Crystal	Case	Theory	Remark	Result
gaseous ZrO	name: zirconium monoxide	G0W0@ωB97X-D3(BJ)//ωB97X-D3(BJ)	not checked against measurements; a ground state's spin is unsure; spin-contaminated	binding energy of occupied level 1, counted from the highest, with levels of like energy grouped 7.0 eV; binding energy of occupied level 2, counted from the highest, with levels of like energy grouped 11.7 eV; binding energy of occupied level 3, counted from the highest, with levels of like energy grouped 11.9 eV; binding energy of occupied level 4, counted from the highest, with levels of like energy grouped 26.1 eV; binding energy of occupied level 5, counted from the highest, with levels of like energy grouped 38.0 eV
gaseous WCl2(NH2)	name: amidodichlorotungsten	G0W0@ωB97X-D3(BJ)//ωB97X-D3(BJ)	not checked against measurements	binding energy of occupied level 1, counted from the highest, with levels of like energy grouped 7.9 eV; binding energy of occupied level 2, counted from the highest, with levels of like energy grouped 8.5 eV; binding energy of occupied level 3, counted from the highest, with levels of like energy grouped 9.1 eV; binding energy of occupied level 4, counted from the highest, with levels of like energy grouped 10.9 eV; binding energy of occupied level 5, counted from the highest, with levels of like energy grouped 11.8 eV; binding energy of occupied level 6, counted from the highest, with levels of like energy grouped 11.9 eV
gaseous NHiPr	name: isopropylaminyl radical	G0W0@ωB97X-D3(BJ)//ωB97X-D3(BJ)	not checked against measurements	binding energy of occupied level 1, counted from the highest, with levels of like energy grouped 10.4 eV; binding energy of occupied level 2, counted from the highest, with levels of like energy grouped 11.0 eV; binding energy of occupied level 3, counted from the highest, with levels of like energy grouped 12.7 eV; binding energy of occupied level 4, counted from the highest, with levels of like energy grouped 13.3 eV; binding energy of occupied level 5, counted from the highest, with levels of like energy grouped 13.5 eV; binding energy of occupied level 6, counted from the highest, with levels of like energy grouped 14.1 eV
gaseous LaPhCl2	name: dichloro(phenyl)lanthanum	G0W0@ωB97X-D3(BJ)//ωB97X-D3(BJ)	not checked against measurements	binding energy of occupied level 1, counted from the highest, with levels of like energy grouped 9.1 eV; binding energy of occupied level 2, counted from the highest, with levels of like energy grouped 9.4 eV; binding energy of occupied level 3, counted from the highest, with levels of like energy grouped 9.6 eV; binding energy of occupied level 4, counted from the highest, with levels of like energy grouped 11.0 eV; binding energy of occupied level 5, counted from the highest, with levels of like energy grouped 11.2 eV; binding energy of occupied level 6, counted from the highest, with levels of like energy grouped 11.4 eV
gaseous TeH(iPr)	name: hydrido(isopropyl)tellurium	G0W0@ωB97X-D3(BJ)//ωB97X-D3(BJ)	-	binding energy of occupied level 1, counted from the highest, with levels of like energy grouped 8.0 eV
gaseous ZnF(NH2)	name: amidofluorozinc	G0W0@ωB97X-D3(BJ)//ωB97X-D3(BJ)	-	binding energy of occupied level 1, counted from the highest, with levels of like energy grouped 10.1 eV
gaseous WF5(NHMe)	name: pentafluoro(methylamido)tungsten	G0W0@ωB97X-D3(BJ)//ωB97X-D3(BJ)	not checked against measurements	binding energy of occupied level 1, counted from the highest, with levels of like energy grouped 11.1 eV; binding energy of occupied level 2, counted from the highest, with levels of like energy grouped 13.7 eV; binding energy of occupied level 3, counted from the highest, with levels of like energy grouped 14.2 eV; binding energy of occupied level 4, counted from the highest, with levels of like energy grouped 14.6 eV; binding energy of occupied level 5, counted from the highest, with levels of like energy grouped 15.0 eV; binding energy of occupied level 6, counted from the highest, with levels of like energy grouped 15.2 eV
gaseous Nb(NH2)4	name: tetraamidoniobium	G0W0@ωB97X-D3(BJ)//ωB97X-D3(BJ)	not checked against measurements	binding energy of occupied level 1, counted from the highest, with levels of like energy grouped 6.2 eV; binding energy of occupied level 2, counted from the highest, with levels of like energy grouped 9.0 eV; binding energy of occupied level 3, counted from the highest, with levels of like energy grouped 9.4 eV; binding energy of occupied level 4, counted from the highest, with levels of like energy grouped 10.3 eV; binding energy of occupied level 5, counted from the highest, with levels of like energy grouped 12.5 eV; binding energy of occupied level 6, counted from the highest, with levels of like energy grouped 12.9 eV
gaseous TaCl(NH2)	name: amidochlorotantalum	G0W0@ωB97X-D3(BJ)//ωB97X-D3(BJ)	not checked against measurements; a ground state's spin is unsure; spin-contaminated	binding energy of occupied level 1, counted from the highest, with levels of like energy grouped 7.0 eV; binding energy of occupied level 2, counted from the highest, with levels of like energy grouped 7.6 eV; binding energy of occupied level 3, counted from the highest, with levels of like energy grouped 7.7 eV; binding energy of occupied level 4, counted from the highest, with levels of like energy grouped 10.9 eV; binding energy of occupied level 5, counted from the highest, with levels of like energy grouped 12.0 eV; binding energy of occupied level 6, counted from the highest, with levels of like energy grouped 12.7 eV
gaseous GeO2	name: germanium dioxide	G0W0@ωB97X-D3(BJ)//ωB97X-D3(BJ)	-	binding energy of occupied level 1, counted from the highest, with levels of like energy grouped 12.0 eV; binding energy of occupied level 2, counted from the highest, with levels of like energy grouped 13.4 eV; binding energy of occupied level 3, counted from the highest, with levels of like energy grouped 13.7 eV; binding energy of occupied level 4, counted from the highest, with levels of like energy grouped 16.7 eV
gaseous GeBrI3	name: bromotriiodogermane	G0W0@ωB97X-D3(BJ)//ωB97X-D3(BJ)	-	binding energy of occupied level 1, counted from the highest, with levels of like energy grouped 9.9 eV; binding energy of occupied level 2, counted from the highest, with levels of like energy grouped 10.4 eV; binding energy of occupied level 3, counted from the highest, with levels of like energy grouped 11.1 eV; binding energy of occupied level 4, counted from the highest, with levels of like energy grouped 12.7 eV; binding energy of occupied level 5, counted from the highest, with levels of like energy grouped 13.0 eV; binding energy of occupied level 6, counted from the highest, with levels of like energy grouped 17.0 eV
gaseous CHBr	name: bromomethylene	G0W0@ωB97X-D3(BJ)//ωB97X-D3(BJ)	a ground state's spin is unsure	binding energy of occupied level 1, counted from the highest, with levels of like energy grouped 9.6 eV; binding energy of occupied level 2, counted from the highest, with levels of like energy grouped 12.4 eV; binding energy of occupied level 3, counted from the highest, with levels of like energy grouped 12.5 eV; binding energy of occupied level 4, counted from the highest, with levels of like energy grouped 14.9 eV
gaseous SiMe3(NiPr2)	name: (diisopropylamino)trimethylsilane	G0W0@ωB97X-D3(BJ)//ωB97X-D3(BJ)	-	binding energy of occupied level 1, counted from the highest, with levels of like energy grouped 8.0 eV; binding energy of occupied level 2, counted from the highest, with levels of like energy grouped 10.7 eV; binding energy of occupied level 3, counted from the highest, with levels of like energy grouped 11.0 eV; binding energy of occupied level 4, counted from the highest, with levels of like energy grouped 11.7 eV; binding energy of occupied level 5, counted from the highest, with levels of like energy grouped 12.0 eV; binding energy of occupied level 6, counted from the highest, with levels of like energy grouped 12.6 eV
gaseous ReOCl3	name: trichlorooxorhenium	G0W0@ωB97X-D3(BJ)//ωB97X-D3(BJ)	not checked against measurements	binding energy of occupied level 1, counted from the highest, with levels of like energy grouped 9.2 eV; binding energy of occupied level 2, counted from the highest, with levels of like energy grouped 11.8 eV; binding energy of occupied level 3, counted from the highest, with levels of like energy grouped 12.3 eV; binding energy of occupied level 4, counted from the highest, with levels of like energy grouped 12.4 eV; binding energy of occupied level 5, counted from the highest, with levels of like energy grouped 13.0 eV; binding energy of occupied level 6, counted from the highest, with levels of like energy grouped 13.4 eV
gaseous In(MeCp)Me2	name: dimethyl(methylcyclopentadienyl)indium	G0W0@ωB97X-D3(BJ)//ωB97X-D3(BJ)	-	binding energy of occupied level 1, counted from the highest, with levels of like energy grouped 7.8 eV
gaseous CH2SH	name: sulfanylmethyl radical	G0W0@ωB97X-D3(BJ)//ωB97X-D3(BJ)	not checked against measurements	binding energy of occupied level 1, counted from the highest, with levels of like energy grouped 7.7 eV; binding energy of occupied level 2, counted from the highest, with levels of like energy grouped 10.7 eV; binding energy of occupied level 3, counted from the highest, with levels of like energy grouped 12.0 eV; binding energy of occupied level 4, counted from the highest, with levels of like energy grouped 12.6 eV; binding energy of occupied level 5, counted from the highest, with levels of like energy grouped 12.8 eV; binding energy of occupied level 6, counted from the highest, with levels of like energy grouped 14.5 eV
gaseous TiPh(OMe)3	name: trimethoxo(phenyl)titanium	G0W0@ωB97X-D3(BJ)//ωB97X-D3(BJ)	not checked against measurements	binding energy of occupied level 1, counted from the highest, with levels of like energy grouped 8.7 eV; binding energy of occupied level 2, counted from the highest, with levels of like energy grouped 9.2 eV; binding energy of occupied level 3, counted from the highest, with levels of like energy grouped 10.4 eV; binding energy of occupied level 4, counted from the highest, with levels of like energy grouped 10.8 eV; binding energy of occupied level 5, counted from the highest, with levels of like energy grouped 11.2 eV; binding energy of occupied level 6, counted from the highest, with levels of like energy grouped 11.7 eV
gaseous Zn(CF3)	name: (trifluoromethyl)zinc	G0W0@ωB97X-D3(BJ)//ωB97X-D3(BJ)	not checked against measurements	binding energy of occupied level 1, counted from the highest, with levels of like energy grouped 8.5 eV; binding energy of occupied level 2, counted from the highest, with levels of like energy grouped 11.1 eV; binding energy of occupied level 3, counted from the highest, with levels of like energy grouped 12.0 eV; binding energy of occupied level 4, counted from the highest, with levels of like energy grouped 14.7 eV; binding energy of occupied level 5, counted from the highest, with levels of like energy grouped 15.3 eV; binding energy of occupied level 6, counted from the highest, with levels of like energy grouped 16.3 eV
gaseous Zr(NMe2)(OH)3	name: (dimethylamido)trihydroxozirconium	G0W0@ωB97X-D3(BJ)//ωB97X-D3(BJ)	not checked against measurements	binding energy of occupied level 1, counted from the highest, with levels of like energy grouped 8.3 eV; binding energy of occupied level 2, counted from the highest, with levels of like energy grouped 10.8 eV; binding energy of occupied level 3, counted from the highest, with levels of like energy grouped 11.0 eV; binding energy of occupied level 4, counted from the highest, with levels of like energy grouped 11.3 eV; binding energy of occupied level 5, counted from the highest, with levels of like energy grouped 11.6 eV; binding energy of occupied level 6, counted from the highest, with levels of like energy grouped 11.9 eV
gaseous BeMe2	name: dimethylberyllium	G0W0@ωB97X-D3(BJ)//ωB97X-D3(BJ)	-	binding energy of occupied level 1, counted from the highest, with levels of like energy grouped 10.7 eV
gaseous Zr(MeCp)2Me(OMe)	name: methoxo(methyl)bis(methylcyclopentadienyl)zirconium	G0W0@ωB97X-D3(BJ)//ωB97X-D3(BJ)	not checked against measurements	binding energy of occupied level 1, counted from the highest, with levels of like energy grouped 7.9 eV; binding energy of occupied level 2, counted from the highest, with levels of like energy grouped 8.5 eV; binding energy of occupied level 3, counted from the highest, with levels of like energy grouped 8.8 eV; binding energy of occupied level 4, counted from the highest, with levels of like energy grouped 9.1 eV; binding energy of occupied level 5, counted from the highest, with levels of like energy grouped 10.1 eV; binding energy of occupied level 6, counted from the highest, with levels of like energy grouped 10.3 eV
gaseous YCl2(SMe)	name: dichloro(methanethiolato)yttrium	G0W0@ωB97X-D3(BJ)//ωB97X-D3(BJ)	not checked against measurements	binding energy of occupied level 1, counted from the highest, with levels of like energy grouped 9.5 eV; binding energy of occupied level 2, counted from the highest, with levels of like energy grouped 9.9 eV; binding energy of occupied level 3, counted from the highest, with levels of like energy grouped 11.7 eV; binding energy of occupied level 4, counted from the highest, with levels of like energy grouped 11.9 eV; binding energy of occupied level 5, counted from the highest, with levels of like energy grouped 12.1 eV; binding energy of occupied level 6, counted from the highest, with levels of like energy grouped 12.6 eV
gaseous SiH	name: silylidyne radical	G0W0@ωB97X-D3(BJ)//ωB97X-D3(BJ)	not checked against measurements	binding energy of occupied level 1, counted from the highest, with levels of like energy grouped 8.0 eV; binding energy of occupied level 2, counted from the highest, with levels of like energy grouped 10.2 eV; binding energy of occupied level 3, counted from the highest, with levels of like energy grouped 10.7 eV; binding energy of occupied level 4, counted from the highest, with levels of like energy grouped 15.9 eV; binding energy of occupied level 5, counted from the highest, with levels of like energy grouped 16.6 eV
gaseous SeBr3	name: selenium tribromide	G0W0@ωB97X-D3(BJ)//ωB97X-D3(BJ)	not checked against measurements	binding energy of occupied level 1, counted from the highest, with levels of like energy grouped 9.0 eV; binding energy of occupied level 2, counted from the highest, with levels of like energy grouped 10.1 eV; binding energy of occupied level 3, counted from the highest, with levels of like energy grouped 10.4 eV; binding energy of occupied level 4, counted from the highest, with levels of like energy grouped 10.7 eV; binding energy of occupied level 5, counted from the highest, with levels of like energy grouped 11.0 eV; binding energy of occupied level 6, counted from the highest, with levels of like energy grouped 11.4 eV
gaseous AsMe2(tBu)	name: (tert-butyl)dimethylarsine	G0W0@ωB97X-D3(BJ)//ωB97X-D3(BJ)	-	binding energy of occupied level 1, counted from the highest, with levels of like energy grouped 8.4 eV; binding energy of occupied level 2, counted from the highest, with levels of like energy grouped 10.1 eV; binding energy of occupied level 3, counted from the highest, with levels of like energy grouped 10.9 eV; binding energy of occupied level 4, counted from the highest, with levels of like energy grouped 11.9 eV; binding energy of occupied level 5, counted from the highest, with levels of like energy grouped 13.1 eV; binding energy of occupied level 6, counted from the highest, with levels of like energy grouped 13.5 eV
gaseous InH2(OiPr)	name: dihydrido(isopropoxo)indium	G0W0@ωB97X-D3(BJ)//ωB97X-D3(BJ)	-	binding energy of occupied level 1, counted from the highest, with levels of like energy grouped 9.6 eV
gaseous B(CH2tBu)Cl2	name: dichloro(neopentyl)borane	G0W0@ωB97X-D3(BJ)//ωB97X-D3(BJ)	-	binding energy of occupied level 1, counted from the highest, with levels of like energy grouped 11.0 eV; binding energy of occupied level 2, counted from the highest, with levels of like energy grouped 11.5 eV; binding energy of occupied level 3, counted from the highest, with levels of like energy grouped 11.8 eV; binding energy of occupied level 4, counted from the highest, with levels of like energy grouped 11.9 eV; binding energy of occupied level 5, counted from the highest, with levels of like energy grouped 12.4 eV; binding energy of occupied level 6, counted from the highest, with levels of like energy grouped 13.2 eV
gaseous TiMeCl	name: chloro(methyl)titanium	G0W0@ωB97X-D3(BJ)//ωB97X-D3(BJ)	not checked against measurements	binding energy of occupied level 1, counted from the highest, with levels of like energy grouped 7.7 eV; binding energy of occupied level 2, counted from the highest, with levels of like energy grouped 8.6 eV; binding energy of occupied level 3, counted from the highest, with levels of like energy grouped 9.7 eV; binding energy of occupied level 4, counted from the highest, with levels of like energy grouped 9.7 eV; binding energy of occupied level 5, counted from the highest, with levels of like energy grouped 11.4 eV; binding energy of occupied level 6, counted from the highest, with levels of like energy grouped 11.4 eV
gaseous MgCp(SiH3)	name: (cyclopentadienyl)(silyl)magnesium	G0W0@ωB97X-D3(BJ)//ωB97X-D3(BJ)	-	binding energy of occupied level 1, counted from the highest, with levels of like energy grouped 9.0 eV
gaseous Mo(NtBu)(NH2)	name: amido(tert-butylimido)molybdenum	G0W0@ωB97X-D3(BJ)//ωB97X-D3(BJ)	not checked against measurements	binding energy of occupied level 1, counted from the highest, with levels of like energy grouped 7.5 eV; binding energy of occupied level 2, counted from the highest, with levels of like energy grouped 7.7 eV; binding energy of occupied level 3, counted from the highest, with levels of like energy grouped 8.1 eV; binding energy of occupied level 4, counted from the highest, with levels of like energy grouped 9.0 eV; binding energy of occupied level 5, counted from the highest, with levels of like energy grouped 9.4 eV; binding energy of occupied level 6, counted from the highest, with levels of like energy grouped 9.4 eV
gaseous Rh(SiH3)(CO)2	name: dicarbonyl(silyl)rhodium	G0W0@ωB97X-D3(BJ)//ωB97X-D3(BJ)	not checked against measurements	binding energy of occupied level 1, counted from the highest, with levels of like energy grouped 8.0 eV; binding energy of occupied level 2, counted from the highest, with levels of like energy grouped 8.6 eV; binding energy of occupied level 3, counted from the highest, with levels of like energy grouped 9.3 eV; binding energy of occupied level 4, counted from the highest, with levels of like energy grouped 9.8 eV; binding energy of occupied level 5, counted from the highest, with levels of like energy grouped 10.4 eV; binding energy of occupied level 6, counted from the highest, with levels of like energy grouped 12.0 eV